| compound | space group | system | functional | calculated minimum direct band gap [eV] |
|---|---|---|---|---|
| Mo3WS4Se4 | P3m1, No. 156 | under +1.8% shear between [11-20] and [1-100] | rev-vdW-DF2 | 0.534 |
| K2Se | Fm-3m | on the lattice of Rb2Se | DFT-PBE | 1.892 |